Q: What does DFT (LDA) give for nonpolar layered hexagonal AlN with its layers held flat and beryllium substituting for 4.17% of the cations and oxygen for 4.17% of the anions (stress-free, Al46Be2N46O2 SQS supercell, one configuration) (remark: the same calculation in HSE06 missed its lab check)?
A: The computed band gap (counting any defect levels) is 3.59 eV.

Q: What does DFT (PBEsol) give for perovskite CaTiO3 with 1 Ge for Ti in 8 formula units (stress-free, space group P-1) (remark: not checked against measurements)?
A: The computed band gap is 2.49 eV.

Task: estimate the HSE06 on r²SCAN+rVV10 geometries result for layered hexagonal GaN alloyed with B (16.7% of the cation sublattice), flat layers imposed (film constrained in plane to the (0001) net of the wurtzite phase, equibiaxial strain +2%, alloy modeled by one Ga40B8N48 SQS) (remark: this method missed its lab check).
Answer: computed band gap (counting any defect levels) 2.73 eV

Q: What does rev-vdW-DF2 with spin-orbit coupling give for a 5-layer stack of MoS2 in AbA BcB CaC AcA CaC stacking (stacking sequence read from the bottom up, capital letters denote anions) (remark: not checked against measurements)?
A: The computed band gap is 0.92 eV.

Q: What does DD-PBE0 on r²SCAN+rVV10 geometries give for Al-substituted rutile TiO2 (12-f.u. supercell, 2 Al_Ti, 1 oxygen vacancy) (one special quasirandom structure, stress-free, space group P1) (remark: not checked against measurements)?
A: The computed band gap is 3.32 eV.

Task: estimate the hybrid DFT (HSE06) result for (Mg, Nb)-codoped w-GaN with Mg on 4.17% and Nb on 2.08% of cation sites (stress-free, Ga45Mg2NbN48 SQS supercell, one configuration) (remark: this method missed its lab check).
Answer: computed band gap (counting any defect levels) 3.18 eV

Task: estimate the HSE06 on r²SCAN+rVV10 geometries result for polar orthorhombic HfO2 (space group 29) with cation-site Ba at 3.12% and compensating O vacancies on 1.56% of the O sublattice ((111)-oriented film at +3% biaxial strain, single Hf31BaO63 special quasirandom structure) (remark: not checked against measurements).
Answer: computed band gap (counting any defect levels) 5.62 eV

Task: estimate the HSE06 on r²SCAN+rVV10 geometries result for tetragonal (P42/nmc) Hf0.5Zr0.5O2 with Mg on 3.12% of the cation sites and compensating vacancies on 1.56% of the O sites (clamped to the polar phase's (111) plane at +3% biaxial strain, in its own lowest orientation, one quasi-random Zr16Hf15MgO63 cell) (remark: not checked against measurements; the tetragonal cell is distorted, and is tetragonal only on average).
Answer: computed band gap (counting any defect levels) 5.61 eV

Q: What does HSE06 on r²SCAN+rVV10 geometries give for polar orthorhombic (Pca21) ZrO2 with Mg on 3.12% of the cation sites and compensating vacancies on 1.56% of the O sites ((111) film at +1% biaxial strain, one quasi-random Zr31MgO63 cell) (remark: not checked against measurements)?
A: The computed band gap (counting any defect levels) is 5.14 eV.

Q: What does DD-PBE0 on r²SCAN+rVV10 geometries give for rutile TiO2 with 1 Ca for Ti and 1 O vacancy in 16 formula units (lowest arrangement found, stress-free, space group Fmm2) (remark: not checked against measurements; the rutile cell can't hold a distortion that may lower it)?
A: The computed band gap is 3.34 eV.

Task: estimate the HSE06 on r²SCAN+rVV10 geometries result for the polar Pca2₁ phase of HfO2 with 6.25 cat.% Lu and 6.25 cat.% Ta (stress-free, single Hf28Lu2Ta2O64 special quasirandom structure, collective polarization reversal through the nonpolar tetragonal intermediate).
Answer: computed band gap (at the transition state) 5.52 eV

Task: estimate the HSE06 on r²SCAN+rVV10 geometries result for P42/nmc tetragonal Hf0.5Zr0.5O2, Er on 6.25% of cation sites, compensating O vacancies on 1.56% of O sites (epitaxially strained to the (111) plane of the polar phase at 0% biaxial strain, in its own lowest-energy orientation, single Hf15Zr15Er2O63 SQS) (remark: not checked against measurements; 4f levels left out).
Answer: computed band gap (counting any defect levels) 5.80 eV

Task: estimate the r²SCAN+rVV10 result for tetragonal (P42/nmc) HfO2 with Gd on 6.25% of the cation sites and compensating vacancies on 1.56% of the O sites (clamped to the polar phase's (111) plane at -1% biaxial strain, in its own lowest orientation, one quasi-random Hf30Gd2O63 cell) (remark: not checked against measurements; the tetragonal cell is distorted, and is tetragonal only on average; 4f levels left out).
Answer: computed band gap (counting any defect levels) 4.80 eV

Q: What does DD-PBE0 on r²SCAN+rVV10 geometries give for a (100) superlattice of rutile TiO2 and HfO2 (5 and 1 cation planes in turn, stress-free, space group P2) (remark: not checked against measurements; the rutile cell can't hold a distortion that may lower it)?
A: The computed band gap is 3.24 eV.

Task: estimate the hybrid DFT (HSE06) result for Mg-doped wurtzite AlN with 18.8% cation substitution and compensating N vacancies on 6.25% of N sites (stress-free, Al39Mg9N45 SQS supercell, one configuration) (remark: this method missed its lab check).
Answer: computed band gap (counting any defect levels) 2.15 eV

Task: estimate the HSE06 on r²SCAN+rVV10 geometries result for monoclinic (P21/c) ZrO2 with Si on 3.12% of the cation sites and uncompensated vacancies on 1.56% of the O sites (stress-free, one quasi-random Zr31SiO63 cell) (remark: not checked against measurements).
Answer: computed band gap (counting any defect levels) 1.93 eV